Calculated properties

At the DFT (r2SCAN) level, polar orthorhombic (Pca21) ZrO2 ((101) film at +2% biaxial strain, uniform polarization reversal with the polar and spacer layers swapping roles) (remark: not checked against measurements) shows a polarization reversal barrier of 24.0 meV per formula unit and a switched charge density along c divided by two (Ps) of 44.8 μC/cm².

At the r2SCAN+rVV10 on rev-vdW-DF2 geometries level, an ordered monolayer of the sulfonic acid C10H5F17O3S (R-SO3H → RSO3* + H*, R = 1H,1H,2H,2H-perfluorodecyl, H* on a surface anion) on clean AlN(10-10) surface (1-molecule cell, 3.24 molecules/nm²) (remark: not checked against measurements) shows a ΔE_rxn per molecule (vs uncoated surface + gas, negative if favourable) of -6.08 eV.

According to HSE06 ΔSCF on r2SCAN geometries, an O atom (of a hydroxyl; neighbours Ga at 2.00 Å (which has 5 O), Zn at 2.10 Å (4 O), Zn at 2.15 Å (3 O); H at 0.987 Å; 0.99 Å from the defect) at interstitial H (charge -1; as a hydroxyl; nearest metals Zn at 2.6 Å, Zn at 2.6 Å, Zn at 2.6 Å, Ga at 2.6 Å and Zn at 2.8 Å) in a-InGaZnO (In:Ga:Zn = 1:3:6) (remark: a learned potential made the glass; it may ionize in a larger cell; metals trap two of the electrons, and in HSE06 such forms are almost never as stable as charge +1; includes a lasting rearrangement of the glass; without the cell's charged background, about 0.2 eV higher per unit of positive charge) has an O 1s core-level binding energy shift relative to the O average in the defect-free film of 0.80 eV.

At the HSE06+D3(BJ) level, an O vacancy near the interface between amorphous Al2O3 and monolayer WSe2, Al2O3 on top (3-coordinated site (all Al) in amorphous Al2O3, 2.1 Å away from interface 2) (remark: one site in one model; this method missed its lab check) shows a 27Al isotropic hyperfine interaction at the main spin-bearing atom, charge state +1 of 446.6 MHz.

According to r2SCAN+rVV10, the reaction N-SiH(NMe2)2* + N → N-Si(NMe2)2* + NH (hydrogen abstraction by a radical; following N-H* + SiH(NMe2)3 → N-SiH(NMe2)2* + HNMe2; the grafted Si is bonded to one NH of the surface) on β-Si3N4(0001) with 6.0 NH2 and 6.0 NH per nm² (1.50 nm² cell) has a ΔE_ZPE for the forward barrier from the adsorbed state of -0.12 eV, a ZPE(TS) − ZPE(separated reactants) of -0.11 eV and a reaction zero-point energy change ΔZPE (infinitely separated reactants to infinitely separated products) of -0.05 eV.

At the rev-vdW-DF2 level, the reaction Co(tmeda)Cl2* → Co(CH3N(CH2)CH2CH2N(CH3)CH3)Cl2* + H* on Si-terminated CoSi2(111) precovered with 6.1 Co per nm² (1.49 nm² cell, tmeda: tetramethylethylenediamine) (remark: this method missed its lab check on clean surfaces' barriers; the barrier may be too high, as the path starts above the reactants' lowest state; the clean surface was searched harder than the layer; the clean surface's value is doubtful; it binds differently on the clean surface) shows a change in apparent activation energy relative to the clean surface, both measured from the gas phase of -0.72 eV.

According to r2SCAN+rVV10 on rev-vdW-DF2 geometries, an ordered monolayer of the carboxylic acid C13H26O2 (R-COOH → RCOO* + H*, R = dodecyl, H* on a surface anion) on clean MgO(100) surface (2-molecule cell, 4.55 molecules/nm²) (remark: this kind of calculation missed its lab check; such changes were mostly too negative) has a Φ_coated − Φ_uncoated (step in E_vac at zero band bending) of 0.87 eV.

According to r2SCAN on HSE06 geometries, Ge on Si's site next to interstitial Na in α-quartz SiO2 (P3221) (charge 0, spin 1/2, about C1 symmetry, nucleus: Na with 6 O at 2.19 to 2.41 Å, part of the defect, 2.76 Å from the atom with the most spin) (remark: this charge is never the stable one) has an e²qQ/h for ²³Na of -3.72 MHz and a spin density integrated over the atom's Voronoi cell of 0.001 electrons.

According to optB88-vdW on rev-vdW-DF2 geometries, an ordered monolayer of the thiol C6H5F9S (R-SH → RS* + ½ H2, R = 1H,1H,2H,2H-perfluorohexyl) on pristine Au(111) (1-molecule cell, 2.29 molecules/nm²) (remark: not checked against measurements; without the metal adatoms that real thiolates bind; without the herringbone reconstruction) has a ΔE_rxn per molecule (vs uncoated surface + gas, negative if favourable) of -1.28 eV.

According to PBEsol on r2SCAN+rVV10 geometries, a slab model of the monoclinic ZrO2 (001) surface (P21/c, free-standing, 6 cation layers) (dopants in the middle layers: 1 Al for Zr and 1 interstitial H in a bare 2×1 cell of 54 Å²) (remark: not checked against measurements) has a ΔE_sol(Al) (corundum + H2O in, monoclinic ZrO2 out) of 0.762 eV per Al and an absolute change in vacuum-level offset upon doping of 0.06 eV.

At the PBEsol ΔSCF on r2SCAN+rVV10 geometries level, a surface O atom (bonded to H and 2 Al, and to Co of the adsorbate; donating an H bond to O; 0.1 Å above the adsorbate-free surface's top heavy atom; one of 2 alike) beside the adsorbed product of the step O-H* + CoCp2 → O-Co(C5H5)* + CpH on hydroxylated α-Al2O3(0001) slab carrying 15.3 bridging OH groups per square nanometer of surface (0.73 nm⁻² coverage) (remark: its lab check passed, but had no case like this; the program warned about the relaxation's electronic state; the product may have lower forms) shows an O 1s binding energy (referenced to the vacuum level of the adsorbate-free surface, calibrated to one measured line) of 535.55 eV and an O 1s binding energy shift relative to the substrate peak of 1.21 eV.

According to ωB97M-V/C-PCM//B3LYP-D4, SiH3-SiH3 + H2O in water, Si-Si bond cleavage (cluster model of silicon) (pure water, 4 explicit water molecules added, direct adduct-free alternative to the lowest pathway identified) (remark: this method missed its lab check) has a largest free energy barrier at 25 °C measured from the reactants or any preceding minimum of 143.7 kJ mol⁻¹.

According to DFT (r2SCAN), an In atom (bonded to 5 O; 3.90 Å from the defect) at interstitial H (charge +1; as a hydroxyl; nearest metals In at 2.5 Å, In at 2.6 Å, In at 2.7 Å, In at 2.8 Å and In at 3.2 Å) in amorphous In-Zn oxide (In:Zn = 5:1) (remark: not checked against measurements; a learned potential made the glass; without the cell's charged background, about 0.2 eV higher per unit of positive charge; with the core hole its sign may differ) has an In 1s XPS binding energy shift (initial-state approximation) referenced to the mean of all In sites in the defect-free film of -0.29 eV and an In 1s binding energy shift in the initial-state approximation, relative to the same atom without the defect of -0.08 eV.

At the binary-encounter-Bethe (BEB) theory on G0W0 levels//ωB97X-D3(BJ) level, gaseous Ge(SiH3)2 (name: bis(silyl)germanium) (remark: not checked against measurements) shows an electron-impact TICS at 10 eV of 0.528 Å², an electron-impact TICS at 12 eV of 1.59 Å², an electron-impact TICS at 15 eV of 3.99 Å², an electron-impact TICS at 20 eV of 7.75 Å², an electron-impact TICS at 30 eV of 12.1 Å² and an electron-impact TICS at 50 eV of 14.2 Å².

At the r2SCAN+rVV10//rev-vdW-DF2 level, the elementary step SiH2I2* → SiH2I* + I* on the Co/Si-terminated CoSi(100) surface precovered by 0.6 iPr-dad nm⁻² (1.56 nm² cell, iPr-dad: 1,4-diisopropyl-1,4-diazabutadiene) (remark: the same calculation in rev-vdW-DF2 missed its lab check on clean surfaces' barriers; the slab's lower magnetic state isn't used; the clean surface's value is doubtful; the clean surface's cell may differ in width) shows a change in apparent activation energy relative to the clean surface, both measured from the gas phase of -0.12 eV.

At the r2SCAN+rVV10 level, the band of the antisymmetric Hf-O stretch of O bonded to two Hf and Mo (mixed with the skeletal bend at Mo bonded to Cl and five O; skeletal bend at Hf bonded to seven O; one mode per cell) at the reacting site before the step O-H* + O-MoO2Cl* → (O)2MoO2* + HCl (earlier: MoO2Cl2 binds at O-H and loses Cl as HCl) on hydroxylated monoclinic HfO2(001) (bridging OH density 7.6 nm⁻²) (cell area 1.1 nm²) (remark: such values missed their lab check in r2SCAN+rVV10; less sure, as it couples to atoms that were held) shows a band position (harmonic approximation) of 656 cm^-1 and a harmonic vibrational frequency upon H-to-D isotopic substitution of 665 cm^-1.

At the DFT (r2SCAN) level, Mn on the Sc site at the coincidence interface between Al3Sc(111) and N-terminated TiN(111) (solute on the most compressed Sc site, one per 0.87 nm², 1:4 cell match, 0° rotation, TiN strain -3.4% and -3.4%) (remark: not checked against measurements; an idealized interface, with no sites tried inside the TiN) shows a ΔE_seg from a substitutional site in bulk Al3Sc (negative = attractive) of -0.15 eV.

According to HSE06 on r2SCAN geometries, an In atom (bonded to 5 O at 2.04 to 2.19 Å) in amorphous In-Ga-Zn oxide (In:Ga:Zn = 1:2:1) (defect-free, quenched sample 8) (remark: such values missed their lab check, which had only other elements; a learned potential made the glass) has a ¹¹⁵In nuclear quadrupole coupling constant (C_Q) of 302 MHz.

At the rev-vdW-DF2 level, the SiClCH3–TiSi2(131) adsorption system (Strukturbericht C54 substrate, Si/Ti termination, Miller indices in the a < b < c setting) shows a minimum bond length from adsorbed-species silicon to surface titanium of 2.41 angstrom, a shortest bond from adsorbate Si to surface Si of 2.45 angstrom, a minimum bond length from adsorbed-species chlorine to surface titanium of 2.39 angstrom, a d(C–H) in the adsorbate of 1.10 angstrom, a d(C–Si) in the adsorbate of 1.88 angstrom and a d(Si–Cl) in the adsorbate of 2.43 angstrom.

According to transition-state theory on r2SCAN+rVV10, the reaction Si-CH3 + HBr → Si-Br + CH4 of one molecule with one Si-CH3 bond in amorphous SiC:H with a hydrogen content of 42 at.% (simulation cell Si40C44H60) (at one 1.88 Å bond chosen for a low-lying TS, where the attacked Si has 4 C neighbors and the leaving C has 3 H and 1 Si, at 106°, 108° and 120° to the bond) (remark: not checked against measurements; the glass is a bond-switching model; may be several orders of magnitude too high; no tunnelling or back reaction) has a lg k at 25 °C (rate constant k in s⁻¹, reactant molecule already beside the bond) of 1.8 and a lg r at 25 °C (reaction frequency r per bond in s⁻¹, gas uptake equilibrated at 1 bar) of -17.1.

At the HISS level, the complex formed by a phosphorus substitutional on germanium and a silicon vacancy defect (P_Ge–Vac_Si) in zinc blende GeSi (F-43m) (atomically ordered alloy, net magnetization 1 μB/cell (q = 0), 2 μB/cell (q = -1)) (remark: the spin is unsure; this method missed its lab check) shows an ε(−1/0) − Ev of 0.63 eV and an Ec − ε(−1/0) of 0.72 eV.

At the r2SCAN+rVV10 level, one NH3 molecule in BSG (Si30B8O72, B:Si = 4:15) (at one cell's bottleneck, in a ring of 7 Si, 1 B and 8 O atoms, centred 2.19 Å from the nearest atom of the undisturbed glass, closest contact H to O 2.04 Å, at the transition state) (remark: the glass is a bond-switching model; a lower path may be missing) shows a highest harmonic frequency of the guest (host atoms fixed) of 3690 cm^-1, an ω_harm of the guest (2nd highest mode, fixed host) of 3580 cm^-1, a harmonic vibrational frequency of the guest's 3rd highest mode with the glass atoms frozen of 3490 cm^-1, a 4th highest harmonic frequency of the guest (host atoms fixed) of 1640 cm^-1, a 5th highest harmonic frequency of the guest (host atoms fixed) of 1620 cm^-1 and a 6th highest harmonic frequency of the guest (host atoms fixed) of 1220 cm^-1.

According to binary-encounter-Bethe (BEB) theory on G0W0 levels//ωB97X-D3(BJ), gaseous ZrF4(py) (name: tetrafluoro(pyridine)zirconium) (remark: not checked against measurements) has an electron-impact TICS at 12 eV of 0.197 Å², an electron-impact TICS at 15 eV of 1.24 Å², an electron-impact TICS at 20 eV of 5.13 Å², an electron-impact TICS at 30 eV of 11.6 Å², an electron-impact TICS at 50 eV of 18.0 Å² and an electron-impact TICS at 70 eV of 20.2 Å².

According to PBEsol ΔSCF on r2SCAN+rVV10 geometries, a C atom (bonded to O and Co, and to 3 Mo of the surface; one of 2 alike) of intact adsorbed Co(CO)3(NO) on pristine Mo(110) (0.89 nm⁻² coverage) (remark: not checked against measurements) has a C 1s CLS with the bare substrate's work function added, vs. gaseous Co(CO)3(NO) (C site bonded to O and Co) of -4.12 eV.

At the ωB97M-V//ωB97X-D3(BJ) level, the reactant complex of the gas-phase protolysis Pt(MeCp)(CH3)(OH)2 + H2O → Pt(MeCp)(OH)3 + CH4 (in the singlet electronic state) (remark: not checked against measurements) shows an enthalpy at 298 K with respect to the infinitely separated reactants of -46.7 kJ mol⁻¹.

According to BEEF-vdW on rev-vdW-DF2 geometries, an ordered monolayer of the sulfonic acid C10H5F17O3S (R-SO3H → RSO3* + H*, R = 1H,1H,2H,2H-perfluorodecyl, H* on a surface anion) on rutile GeO2, clean (110) surface (2-molecule cell, 2.24 molecules/nm²) (remark: not checked against measurements; sensitive to the slab's thickness) has a ΔE_rxn per molecule (vs uncoated surface + gas, negative if favourable) of -2.59 eV.

According to r2SCAN+rVV10//rev-vdW-DF2, the reaction Ru(hfac)2(CO)2(g) + 3 O2(g) + 10/3 NH3(g) → Ru(s) + 12 CO(g) + 5/3 N2(g) + 12 HF(g) (hfac: hexafluoroacetylacetonate) (remark: this method missed its lab check, putting depositions too far uphill) has an electronic contribution to the reaction energy of 0.23 eV, a reaction free energy at 200 °C with each gas at 1 bar of -14.79 eV, a reaction free energy at 300 °C with each gas at 1 bar of -17.63 eV and a reaction free energy at 400 °C with each gas at 1 bar of -20.47 eV.

At the DFT (r2SCAN) level, an O atom (bonded to 2 In and 1 Zn; to 2 In and 2 Zn without the defect; 2.88 Å from the defect) at interstitial H (charge +1; as a hydroxyl; nearest metals In at 2.6 Å, In at 2.6 Å, In at 2.7 Å, Zn at 2.8 Å and Zn at 2.9 Å) in amorphous In-Zn-O with In:Zn = 2:1 (remark: such values missed their lab check; a learned potential made the glass) shows a ¹⁷O quadrupole coupling C_Q (eQV_zz/h) of 3.67 MHz and an EFG asymmetry parameter η of 0.44.

At the TASK level, V_N + F near the Al2O3/GaN(0001) interface (6.2 Å deep in GaN, interface 2, N-face (000-1) GaN/Al2O3) (remark: one site in one model; the same calculation in HSE06 missed its lab check) shows a trap energy ET − EV for the +2/0 transition, with respect to the GaN valence band of 2.33 eV.

According to hybrid DFT (HSE06), dangling bond on a silicon atom with two Si and one O nearest neighbors, in the vicinity of the HfSiO4/Si(001) interface (0.7 Å into the Si from interface 1, the upper (001) face of Si against HfSiO4, total charge 0, reaction: Si-H + H′2 → Si-H′ + HH′) (remark: one path at one site in one model; this method missed its lab check) has an activation barrier in the forward direction of 2.07 eV.

At the PBEsol on HSE06 geometries level, the complex formed by substitutional gold and the iron interstitial (Au_Si–Fe_i) in Si (charge -1, spin 2, about Cs symmetry, nucleus: Si with 4 Si at 2.36 Å, 6.05 Å from the atom with the most spin, mean of 2 alike) (remark: the ground state is unsure; another electronic state than HSE06's; not a gapped ground state in this method) shows a spin density integrated over the atom's Voronoi cell of 0.016 electrons.

According to RPBE, a 3-atom In cluster on bare β-Mo2N(001) (lowest form found, unreacted with the surface) (remark: the same calculation in r2SCAN+rVV10 missed its lab check) has an energy per atom to break the cluster up completely into isolated adatoms on the surface of 0.09 eV, an energy required to detach a single atom from the cluster onto the bare surface as an isolated adatom of 0.29 eV and an average binding energy per atom of the supported cluster, free-atom reference (positive = bound) of 2.28 eV.